Calculations on the O_As–B_Ga complex in zinc blende GaAs [F-43m] (charge +1, atom: Ga with 1 O at 1.99 Å and 3 As at 2.42 to 2.55 Å, 2.0 Å from the defect) with r2SCAN ΔSCF (remark: such values missed their lab check, which had only other elements; one k-point can split like atoms by about 0.3 eV) yield a Ga 2p BE shift due to initial-state effects, relative to the perfect lattice of 0.42 eV and a final-state contribution to the Ga 2p core-level shift relative to the perfect crystal of 0.21 eV.